Calculations on an In atom (with a share of the trapped electrons; neighbours O at 2.08, 2.26, 2.27 and 2.49 Å; nearest metal Ga at 2.61 Å; 1.78 Å from the defect) at an O vacancy (charge 0; the missing O was bonded to 1 In, 1 Ga and 1 Zn; nearest metals Ga at 1.5 Å, Zn at 1.8 Å, In at 1.8 Å, In at 3.4 Å and Zn at 3.4 Å) in amorphous InGaZnO4 quenched at 3 K/ps with DFT-r2SCAN (remark: not checked against measurements; a learned potential made the glass; with the core hole its sign may differ) yield an initial-state In 1s core-level shift (CLS) from the mean In binding energy in the defect-free film of 0.36 eV and an initial-state chemical shift of the In 1s XPS binding energy from the same atom's defect-free value of 0.38 eV.